DFT results

Formula, Space group, System, Theory, Atomic volume [Å³ per atom]
monoclinic Si4Ge3Sn, Pm, -, PET-OMat-S (machine-learned potential), 23
CuAu-ordered GaAlAs2, P-4m2, at 3 GPa, r2SCAN, 22